Calculated properties

We ran r2SCAN on Ni6Si2B (P-62m) and found that its compression modulus is 235 GPa.
We ran r2SCAN on YbPdInGa (Pnma) and found that its enthalpy of formation is -0.74 eV atom⁻¹.
In the lab, GeTe2 (phase not stated) shows an optical gap of 0.82 eV (film, annealed at 100 °C, partly crystallised, Tauc plot). When germanium ditelluride (GeTe₂) (I-42d, No. 122) is calculated with r2SCAN+rVV10, the theoretical band gap E_g is 0.40 eV.
When CaHf₃N₅ (Cmcm, No. 63) is calculated with r2SCAN, the enthalpy of formation is -1.64 eV atom⁻¹.
When ScHf₃N₄Te₂ (P-3m1, No. 164) is calculated with PBEsol, the magnetic moment per atom is 0.00 μB/atom.
When Sb₄O₄F (Cm, No. 8) (non-spin-polarized) is calculated with r2SCAN+rVV10, the enthalpy of formation is -1.30 eV atom⁻¹.
We ran HSE06+D3 on LaCu₃S₃ (Pnma, No. 62) and found that its theoretical lowest direct bandgap is 2.01 eV, its theoretical band gap including spin-orbit coupling is 1.89 eV, its ρ is 6.00 g cm⁻³ and its signed distance to the hull of all other phases (positive above) is 0 meV/atom.
We ran r2SCAN+rVV10 on NaLiMgSn₂Se₄(10-17) surface (R3m, No. 160) and found that its γ_surf is 0.39 J m-2.